Calculated properties

compound, space group, method, average volume per atom [Å3/atom]
Zr4InBi2, "I-42d, tetragonal", r2SCAN, 24.1